First-principles data

CoSi2 (Fm-3m), free-standing 3.07 nm thick (111) film, 30 atomic layers, both faces Si-terminated and cut 0.77 Å above the next Co layer, 300 K, current along [10-1], by projection on atomic spheres / r²SCAN / percentage of ballistic conductance due to states more than 75% localized within 5 Å of the surface 6 %